Calculated properties

- TlBBr3 [P21/c]: r2SCAN+rVV10 V/N 27.1 Å^3/atom